DFT results

crystal & space group & method & result \\
\hline
tetragonal Mg$_{2}$InGa & P4/mmm & HSE06 hybrid DFT & D(E) averaged from about 0.2 eV below to about 0.2 eV above E$_{F}$ 0.306 states/eV per atom \\
tetragonal Mg$_{2}$GeSiAs$_{4}$ & I$\bar{4}$ & HSE06 hybrid DFT & theoretical band gap E$_{g}$ 1.86 eV \\